Computed values

Within r2SCAN molecular dynamics, the recoil ejection of H from the surface of monolayer MoS2 with 1.4 H per nm² added (kick along the outward normal to the H atom, which has 1 H-S bond to the surface and is outermost, 1.40 nm² cell at 0 K, one trajectory after a recoil of 1.239 eV) is found to have a restoring force on H at 3.93 fs of 1.40 eV/Å, a restoring force on H at 10.21 fs of 0.31 eV/Å, a restoring force on H at 20.59 fs of 0.09 eV/Å and a restoring force on H at 31.17 fs of 0.05 eV/Å.